## zinc-blende GaAs in F-43m, Ta on Ga's site
DD-RSH-CAM results
remark: a charge may not be stable
q_max (stable charge states): 2 e